crystal, space group, system, theory, remark, formation enthalpy [eV]
Sc3Ni7P4, C2/m, "neutral Ni vacancy (site 4 of 4), 28-atom cell, from the pure elements", DFT (LDA), doubtful: it includes the strain energy of another functional's geometry, 1.63
Ge8S3Se4Te, Pm, "neutral S vacancy (site 2 of 3), 32-atom cell, from the pure elements", DFT-HSE06, doubtful: it includes the strain energy of another functional's geometry, 2.21
Ti4Co7Ge3Si3, R3m, "neutral Ti vacancy (V_Ti) (12-fold site), 34-atom cell, from the pure elements", MS0, doubtful: it includes the strain energy of another functional's geometry, 3.00
Al5Ge, Cmmm, "neutral Al-on-Ge antisite (Al_Ge), 36-atom cell, Ge-rich", DFT-PBEsol, -, -0.36
Ca2Pd3AuSi4, P-4m2, "neutral Ca vacancy (V_Ca), 40-atom cell, from the pure elements", DFT-PBEsol, -, 3.70
Ga7P2As5, I-4m2, "neutral As vacancy (V_As) (site 2 of 3), 28-atom cell, from the pure elements", DFT-r2SCAN, -, 3.30
Nb6MoSn, Pm-3, "neutral Nb vacancy (V_Nb), 32-atom cell, from the pure elements", DFT-HSE06, doubtful: it includes the strain energy of another functional's geometry, 3.68
Ba2Cu2SSe2, C2/m, "neutral S-on-Se antisite (S_Se), 28-atom cell, from the pure elements", r2SCAN+D4, -, -0.15